{"compound": "amorphous SiO2 with 4.1 OH per 100 Å² of surface", "system": "reaction C4H10O3P* + H* → C4H10 + HO3P* at a full inhibitor layer of butylphosphonic acid (bound by BuPO3H2 + OH* → PC4H10O3* + H2O; 3.4 per nm²), simulation cell cross-section 1.45 nm²", "method": "transition-state theory on optB88-vdW//r2SCAN+rVV10", "remark": "r2SCAN+rVV10 missed its lab check on layers' densities and losses; one patch of a glass that a learned potential made; other bonds change too; the loss may only thin the layer; the slab has a lower form; with estimated vibrations", "log₁₀ of the net reaction rate per surface site (s⁻¹) at 150 °C, side reactions ignored": -23.7, "log₁₀ of the net reaction rate per surface site (s⁻¹) at 250 °C, side reactions ignored": -16.8, "log₁₀ of the net reaction rate per surface site (s⁻¹) at 350 °C, side reactions ignored": -12.0, "log₁₀ of the net reaction rate per surface site (s⁻¹) at 450 °C, side reactions ignored": -8.6}